DFT results

beryllium selenide (BeSe) (space group P42/mnm, tetragonal) / PBEsol0 / calculated smallest direct gap 4.928 eV [expt.: BeSe (zincblende, F-43m): smallest direct gap 5.5 eV (direct gap at zone centre)]
barium silver gold oxide Ba2AgAuO4 (space group C2/m, monoclinic), sheared by +1.12% between the [100] and [001] axes / r2SCAN meta-GGA / lowest ω_opt(Γ) (< 0 if imaginary) 40.80 cm^-1
aluminum indium tungsten oxide AlInW2O8 (space group P-3m1, trigonal) / r2SCAN meta-GGA (remark: doubtful) / directionally averaged hole effective mass (harmonic mean) 3.254 m0
Hf-V-Pt compound Hf2V3Pt (space group R-3m, rhombohedral), -0.75% [0001] uniaxial strain / DFT (PBEsol) / average volume per atom 15.9 A^3/atom
Sn4Au4La2SrBa (space group C2/m, monoclinic) / DFT (PBEsol) / formation energy from the elements -0.80 eV per atom
AlSiP (space group R3m, rhombohedral) / DFT (PBEsol) / formation energy from the elements -0.33 eV per atom
FeB-type HfB (space group Pnma) / r2SCAN meta-GGA / average volume per atom 12.9 A^3/atom
gold aluminum selenide AuAlSe2 (space group I-42d, tetragonal) / r2SCAN meta-GGA / average volume per atom 24.2 A^3/atom
aluminum nitride (AlN) (space group P42/mnm, tetragonal), +3% [110] uniaxial strain / DD-RSH-CAM / calculated VBM–CBM gap 5.84 eV [expt.: unstrained AlN (wurtzite, P63mc): band gap 6.2 eV (298 K)]
mercury phosphide HgP2 (space group P63/mmc, hexagonal), under 4 GPa / vdW-DF (remark: doubtful: it relaxed to a cell whose proportions differ from the given one's by over 8%) / average volume per atom 20.7 A^3/atom
copper aluminum gallium sulfide Cu3AlGa2S6 (space group C2/m, monoclinic) / DFT (PBEsol) / Voigt–Reuss–Hill shear modulus 21.56 GPa / polycrystalline Young's modulus (Hill) 59.27 GPa / ω_max(Γ) of the simulation cell 449.2 cm^-1 / enthalpy of mixing ΔH_mix from the R-3m end members CuGaS2 and CuAlS2 1.078 meV per atom / ν_VRH 0.375 / longitudinal acoustic velocity (polycrystalline average) 5.148 km/s
potassium tellurite (K2TeO3) (space group P321, trigonal) / r2SCAN+D3(BJ) / effective mass of electrons 1.15 m0